DFT results

crystal & space group & system & functional & remark & result \\
\hline
amorphous Al2O3 with 7.2 OH per nm², carrying the product of MoF6 → MoF5* + F* (with one of the surface's O pulled off it and onto the Mo in the product's settled form, so that the unit has no bond to the surface) & - & reaction MoOF5* + H2 → MoHOF4* + HF, 1.11 nm² cell & r2SCAN+rVV10 & one patch of a glass that a learned potential made; the precursor's own reaction is doubtful; the slab has a lower form & H–F separation at the saddle point for the bond that forms 1.15 Å; Mo–H separation at the saddle point for the bond that forms 1.85 Å; H-H separation in the transition state, bond broken in the reaction 0.99 Å; d$_{TS}$(Mo–F) of the bond cleaved in the reaction 2.27 Å; lower bound for the imaginary normal-mode frequency of the first-order saddle point 515 1/cm; zero-point energy difference between the transition state and the separated reactants 0.12 eV \\
amorphous In-Ga oxide (In:Ga = 1:1) & - & O atom (bonded to 4 In; 3.32 Å from the defect) at interstitial H (charge +1; as a hydroxyl; nearest metals Ga at 2.5 Å, Ga at 2.7 Å, In at 2.7 Å, In at 2.7 Å and Ga at 2.8 Å) & r²SCAN & such values missed their lab check; a learned potential made the glass & ¹⁷O quadrupolar coupling constant C_Q 1.74 MHz; η (EFG) 0.45 \\
polar orthorhombic (Pca21) HfO$_2$ with Sr on 3.12% of the cation sites and compensating vacancies on 1.56% of the O sites & - & (001) layer under equibiaxial strain of +3%, one Hf$_{31}$SrO$_{63}$ special quasi-random cell, domain-wall-free switching with interchange of spacer and polar sublayers & r2SCAN+rVV10 & - & transition-state cell volume normalised by the number of cation sites 34.97 Å3; calculated band gap (at the transition state) 4.13 eV \\
alpha-quartz SiO2 & P3221 & interstitial Cr, in the lowest form on its migration path & GGA-PBEsol & a rival form or path lies close; not checked against measurements & relaxation volume ΔV$_{rel}$ of the 0 charge state 25.5 Å3 \\
2×1-reconstructed Si(100) slab with both atoms of every dimer singly Cl-terminated & - & F atom (bonded to Si of the surface; 2.0 Å below the adsorbate-free surface's top heavy atom) of reacted XeF2 (split into Xe (with no bond to the surface) and 2 × F (on Si)), adsorbed at an areal density of 0.85/nm² & r2SCAN+rVV10 & other products may be lower & fluorine–silicon bond distance to the surface 1.62 Å \\
4H-SiC & - & point defect Nb$_{\mathrm{C}}$, off-center Nb_C at the k site of the 4H polytype, q = +2, 1 unpaired electron, 1×10²⁰ defects cm⁻³, without phonon-carrier scattering, isotropic average & r2SCAN + T-matrix and Boltzmann transport & this method missed its lab check on dopants that give free carriers; the defect's scattering is probably a little low; leaves out scattering by the defect's spin or reorientation & loss of lattice thermal conductivity (LTC) at room temperature 69 %; extra thermal resistivity at room temperature 5.1 m K/kW \\
dissociative attachment process e + HfCl$_2$(NH$_2$) → Cl + HfCl(NH$_2$)⁻ in the gas phase & - & - & B2GP-PLYP-D3(BJ)//ωB97X-D3(BJ) & not checked against measurements & 0 K thermochemical limit for the reaction 4.52 eV \\
a-Si$_3$N$_4$ slab terminated by NH$_2$ (4.3 nm⁻²) and NH (4.3 nm⁻²) & - & reaction [C5H7O2]* + Ru(dmbd)(CO)3 → [C5H7O2]Ru(dmbd)(CO)2* + CO (Ru(dmbd)(CO)3 = tricarbonyl(2,3-dimethylbutadiene)ruthenium) at a full inhibitor layer of acetylacetone (enol) (bound by Hacac + NH2* → C5H7O2* + NH3; 3.4 per nm²), less one molecule per cell,, 10 Pa gas pressure, 1.16 nm² cell & transition-state theory on HSE06-D3(BJ)//r2SCAN+rVV10 & not checked against measurements; its edge-sharing tetrahedra may be unusually reactive; one patch of a glass that a learned potential made; the slab has a lower form; with estimated vibrations & Arrhenius-form activation energy for release of the gaseous product from the surface at 250 °C 0.16 eV; log10(k$_{des}$/s⁻¹) of the gaseous product at 250 °C 12.7 \\